Computed values

1. Ti3Mn8Al in P3m1: r²SCAN unit cell dimension a 4.678 Å, c-axis lattice parameter 7.724 Å
2. tetragonal W2Os4GaSn in P4/mmm: PBEsol unit cell dimension a 2.872 Å, c-axis lattice parameter 7.294 Å, D_calc 18.18 g/cm³, average distance from each atom to its closest neighbor 2.717 Å, average distance from Ga to its 8 nearest neighbors 2.753 Å, average distance from Sn to its 8 nearest neighbors 2.753 Å
3. CdZn4SeTe4 in Cm: r²SCAN unit cell dimension a 7.501 Å, lattice parameter b 21.54 Å, c-axis lattice parameter 4.325 Å
4. rhombohedral Fe2Ni5 in R-3m, Au on the Ni site (next to 12 Ni), 5% Au doping: PBEsol unit cell dimension a 2.482 Å, c-axis lattice parameter 42.73 Å, mean dopant–neighbour distance over the 12 closest atoms 2.522 Å, volume change per atom 2.642 %
5. tetragonal Sr2IrCuO6 in I4/m, Cd on the Cu site, sublattice concentration 1/5: r²SCAN (remark: not the ground state) unit cell dimension a 5.437 Å, c-axis lattice parameter 8.461 Å, mean dopant–neighbour distance over the 4 closest atoms 2.144 Å, volume change per atom 2.305 %
6. AgIn2AsS2 in I-4m2, Te substituting for As, 1 in 5: r²SCAN unit cell dimension a 4.227 Å, c-axis lattice parameter 17.83 Å, mean dopant–neighbour distance over the 4 closest atoms 2.876 Å, volume change per atom 2.550 %
7. tetragonal ZrTiCu in P4/nmm: PBEsol unit cell dimension a 3.365 Å, c-axis lattice parameter 8.902 Å, D_calc 6.677 g/cm³, average distance from each atom to its closest neighbor 2.682 Å, average distance from Cu to its 14 nearest neighbors 2.949 Å
8. tetragonal ThFe2Ge2 in I4/mmm, In on the Ge site, sublattice concentration 1/10: r²SCAN unit cell dimension a 4.148 Å, c-axis lattice parameter 9.806 Å, mean dopant–neighbour distance over the 4 closest atoms 2.510 Å, volume change per atom 2.076 %